Simulation summary

compound & system & theory & remark & ⁶⁹Ga isotropic hyperfine coupling [MHz] & ⁶⁹Ga anisotropic hyperfine parameter b (A∥ = a + 2b) [MHz] \\
\hline
alpha-GaN & boron substitutional on gallium, charge +1, spin 1/2, about C3v symmetry, nucleus: Ga with 4 N at 1.95 Å, 2.96 Å from the atom with the most spin & DD-PBE0 on HSE06 geometries & the isotropic part lacks core polarization & -5.14 & 0.33 \\